threefold-coordinated Ga atom with one dangling bond and three N neighbours, near the interface between SiO₂ and the polar faces of GaN, 0.7 Å into the GaN from interface 1, the Ga face, (0001), of GaN against SiO2, total charge 0, reaction: Ga• + NH3 → Ga-NH2 + H by r2SCAN+rVV10 (remark: one path at one site in one model; the released atom ends up bonded, not free; only one step of a longer route, starting from an intermediate; not checked against measurements) -> initial-state energy on the reaction path, measured from the bare neutral dangling bond and isolated NH₃ -1.67 eV, transition-state energy, ETS, with the bare neutral dangling bond and NH₃ in the gas phase as the energy zero -0.27 eV, relative energy of the final state (zero: separated neutral dangling bond and NH₃ gas molecule) -0.59 eV
zinc-blende GaP, (N_P + V_Ga) complex, charge -1, C3v symmetry, atom: the defect's N, with 3 Ga as neighbours by r2SCAN (remark: the cell may be too small) -> Einstein wavenumber ν̃_E in the stiffest direction with the remaining atoms held fixed 605 cm^-1, second-highest vibrational wavenumber from the single-atom partial Hessian (all other atoms frozen) 605 cm^-1, ν̃_E (softest axis, all other atoms fixed) 275 cm^-1
amorphous Ga-Zn-O with Ga:Zn = 2:1, Ga atom (bonded to 5 O at 1.83 to 2.13 Å), quenched sample no. 7, free of defects by HSE06 on r2SCAN geometries (remark: such values missed their lab check; a learned potential made the glass) -> ⁷¹Ga quadrupole coupling C_Q (eQV_zz/h) 25.7 MHz
zinc-blende SiGe (F-43m), B on Ge's site next to interstitial F, an ordered alloy, charge -1, spin 1/2, about Cs symmetry, nucleus: Si with 4 Ge at 2.35 to 2.40 Å, 2.35 Å from the atom with the most spin by DD-PBE0 on HSE06 geometries (remark: this charge is never the stable one; probably depends on the cell's size) -> Voronoi spin population of the atom 0.037 electrons
amorphous In-Ga-Zn oxide (In:Ga:Zn = 2:1:3), O atom (bonded to 4 Zn; 3.86 Å from the defect) at an O vacancy holding one H (charge +1; as H on metal; the missing O was bonded to 1 In, 1 Ga and 2 Zn; nearest metals Zn at 1.8 Å, Zn at 1.9 Å, In at 2.2 Å, Ga at 2.3 Å and Zn at 3.4 Å) by LAK on r2SCAN geometries (remark: such values missed their lab check; a learned potential made the glass) -> nuclear quadrupole coupling constant C_Q of ¹⁷O 3.91 MHz
surface reaction CHCHCHCC_ads → C₂H₂_ads + CHCC_ads at the Hf/N-terminated (100) surface of HfN by RPBE//rev-vdW-DF2 (remark: not checked against measurements) -> ΔE of reaction with adsorbates at infinite separation 0.85 eV
TiN(111) with NH adsorbed at 100% of the lattice positions that the next N atoms would occupy, intact adsorbed BCl3, 1.08 nm⁻² coverage by r2SCAN on r2SCAN+rVV10 geometries (remark: an idealized termination) -> work function after adsorption 4.77 eV
Ge (#227), mode I cleavage on (100), cut across the 1.42 Å interlayer gap by r2SCAN (remark: on a k-mesh that may miss the band edges) -> calculated band gap at a rigid opening of 0.15 Å 0.14 eV, calculated band gap at a rigid opening of 0.3 Å 0.06 eV, calculated band gap at a rigid opening of 0.45 Å 0.00 eV, calculated band gap at a rigid opening of 0.6 Å 0.00 eV, calculated band gap at a rigid opening of 0.8 Å 0.00 eV, calculated band gap at a rigid opening of 1.05 Å 0.00 eV
wurtzite AlN (#186), (Li_Al + S_N) complex, charge -1, atom: Al with 3 N at 1.86 to 1.87 Å and 1 S at 2.18 Å, 2.2 Å from the defect by HSE06 ΔSCF on r2SCAN geometries (remark: such values missed their lab check, which had only other elements) -> Al 2p core-level shift relative to the perfect crystal -0.32 eV
Cu (#225), decohesion at a (100) layer of interstitial oxygen atoms, Γ_O = 3.92 nm⁻² (1 per 4 primitive 2D cells), cell charge q = 0, cleavage between atomic planes spaced by 1.79 Å, pre-cleavage state with O in the host by r2SCAN -> Bader charge on O -1.14 e, shortest oxygen-copper distance 1.926 angstrom, length increase ΔL perpendicular to the sheet 0.36 angstrom
O vacancy with added N near the amorphous La₂O₃/amorphous SiO₂ interface, distance from interface 1 into the amorphous La₂O₃: 1.8 Å by HISS (remark: one site in one model; includes a wider rearrangement of the stack; the same calculation in HSE06 missed its lab check) -> (+1/-1) charge transition level above the VBM of amorphous La₂O₃ 3.08 eV
bilayer of GaSe-type GaInS2 (S-In-Ga-S from the bottom) on PtSe2 in AbC AccA stacking, site order bottom to top, uppercase = anion, coherently strained layers by LDA (remark: not checked against measurements) -> valence band maximum with respect to the top-surface vacuum level -5.240 eV, E_CBM w.r.t. the vacuum above the top surface -4.198 eV